HSE06+D3 gives ZrSnPtSe<sub>6</sub> [P3m1] ((0001) biaxial strain, ε = +1%) a strain along the (0001) plane normal of -1.129 %.

r2SCAN predicts that HfN [P-62m] (-3% biaxial strain in the (0001) plane) has a strain along the (0001) plane normal of 1.526 %.

r2SCAN predicts that Hf<sub>2</sub>V<sub>3</sub>Rh [R-3m] ((0001) biaxial strain, ε = -1%) has a strain along the (0001) plane normal of 1.004 %.

r2SCAN predicts that Bi<sub>2</sub>Ge<sub>3</sub>O<sub>9</sub> [P6<sub>3</sub>/m] ((0001) biaxial strain, ε = +1%) has a strain along the (0001) plane normal of -0.789 %.

r²SCAN+rVV10 gives BP [P63/mmc] (+0.75% biaxial strain in the (0001) plane) a strain along the (0001) plane normal of -0.047 %.

r²SCAN+D3(BJ) gives Zr<sub>3</sub>SSe<sub>3</sub>Te<sub>2</sub> [P3m1] ((0001) biaxial strain, ε = -1.2%) a strain along the (0001) plane normal of 0.553 %.

PBEsol predicts that Ta<sub>2</sub>VFe<sub>3</sub> [R-3m] ((0001) biaxial strain, ε = +4.5%) has a strain along the (0001) plane normal of -4.298 %.

r2SCAN gives Ca2Au2AsSb [P3m1] (+1% biaxial strain in the (0001) plane) a strain along the (0001) plane normal of -0.750 %.